Calculated properties

formula & symmetry & system & theory & average DOS within approximately ±0.4 eV of the Fermi level [states/eV per atom] \\
\hline
Nb2WCrC2 & P4mm & neutral V(Cr) defect, periodic cell with 24 atoms & HSE & 0.335 \\